Crystal; Case; Functional; Remark; Impurity segregation energy with respect to a substitutional lattice site in bulk TiSi2 (negative if bound) [eV]
P replacing Si at the (011) twin boundary in C54-phase TiSi2; Si replaced by the solute 1.1 Å from the plane of the boundary, one solute every 1.13 nm², axes a, b, c in order of increasing length; r²SCAN; not checked against measurements; 0.04